Simulation summary

cassiterite (O2Sn), substitutional N on the O site (NO), μ_tot(q = +4) = 1 μB, μ_tot(q = +3) = 2 μB, q = +4 in a metastable atomic configuration by r²SCAN (remark: it has rearranged away from the named sites; the same atoms are lower as another defect; one charge is never the lowest (negative U); one vibration describes it poorly; one charge would lose its carrier to a band; such values missed their lab check) -> effective vibrational quantum ħΩ at charge +4 along the generalized coordinate Q between charge states +4 and +3 61 meV, effective vibrational quantum ħΩ at charge +3 along the generalized coordinate Q between charge states +4 and +3 30 meV
diamond cubic Si [Fd-3m], substitutional Pt impurity adjacent to a substitutional S impurity (PtSi–SSi), overall spin moment 1 μB when the defect charge is +1, 2 μB when it is 0 by r²SCAN (remark: the spin is unsure; such values missed their lab check) -> effective vibrational quantum ħΩ at charge +1 along the generalized coordinate Q between charge states +1 and 0 21 meV, reorganisation energy λ for q = 0, starting at the q = +1 equilibrium geometry 0.10 eV, Huang–Rhys S of the final charge state 0 after a vertical transition at the geometry of charge state +1 4.4, effective vibrational quantum ħΩ at charge 0 along the generalized coordinate Q between charge states +1 and 0 22 meV, PL band width W(0 K) for electron capture by the +1 state 0.10 eV
wurtzite GaN, substitutional Ca on the Ga site adjacent to substitutional Cd on the Ga site (CaGa–CdGa), overall spin moment 0 μB when the defect charge is 0, 1 μB when it is -1 by DD-r2SCAN (remark: the spin is unsure; may be a broken-symmetry spin state; such values missed their lab check) -> effective vibrational quantum ħΩ at charge 0 along the generalized coordinate Q between charge states 0 and -1 30 meV, reorganisation energy λ for q = -1, starting at the q = 0 equilibrium geometry 0.67 eV, Huang–Rhys S of the final charge state -1 after a vertical transition at the geometry of charge state 0 18, effective vibrational quantum ħΩ at charge -1 along the generalized coordinate Q between charge states 0 and -1 33 meV, PL band width W(0 K) for electron capture by the 0 state 0.41 eV
monoclinic ZrO2 [P21/c], Cu on Zr's site, net spin 3 μB at charge +2 and 2 μB at charge +1 by HISS (remark: the same atoms are lower as another defect; the spin is unsure; such values missed their lab check) -> effective vibrational quantum ħΩ at charge +2 along the generalized coordinate Q between charge states +2 and +1 34 meV, reorganisation energy λ for q = +1, starting at the q = +2 equilibrium geometry 1.47 eV, Huang–Rhys S of the final charge state +1 after a vertical transition at the geometry of charge state +2 35, effective vibrational quantum ħΩ at charge +1 along the generalized coordinate Q between charge states +2 and +1 38 meV, PL band width W(0 K) for electron capture by the +2 state 0.60 eV
alpha-quartz O2Si [P3_221], substitutional Zr on the Si site adjacent to a vacancy on the Si sublattice (ZrSi–VSi), overall spin moment 1 μB when the defect charge is +1, 0 μB when it is 0 by r²SCAN (remark: such values missed their lab check) -> effective vibrational quantum ħΩ at charge +1 along the generalized coordinate Q between charge states +1 and 0 21 meV, reorganisation energy λ for q = 0, starting at the q = +1 equilibrium geometry 1.71 eV, Huang–Rhys S of the final charge state 0 after a vertical transition at the geometry of charge state +1 47, effective vibrational quantum ħΩ at charge 0 along the generalized coordinate Q between charge states +1 and 0 31 meV, PL band width W(0 K) for electron capture by the +1 state 0.65 eV
zinc-blende GeSi, substitutional B on the Ge site adjacent to a vacancy on the Ge sublattice (BGe–VGe), ordered compound, not a random alloy, M_tot(q = 0) = 1 μB, M_tot(q = -1) = 0 μB by DD-r2SCAN (remark: the same atoms are lower as another defect; the spin is unsure; a lower electronic state was found; such values missed their lab check) -> effective vibrational quantum ħΩ at charge 0 along the generalized coordinate Q between charge states 0 and -1 15 meV, reorganisation energy λ for q = -1, starting at the q = 0 equilibrium geometry 0.26 eV, Huang–Rhys S of the final charge state -1 after a vertical transition at the geometry of charge state 0 24, effective vibrational quantum ħΩ at charge -1 along the generalized coordinate Q between charge states 0 and -1 11 meV, PL band width W(0 K) for electron capture by the 0 state 0.10 eV